RPBE run on CW (P-6m2), WC-type, uniform triaxial tension (remark: not checked against measurements; in r2SCAN an instability sets in before the peak) finished: first-peak true stress of the perfect crystal under hydrostatic tensile loading = 60.3 GPa, mean linear engineering strain corresponding to the ideal strength = 16 %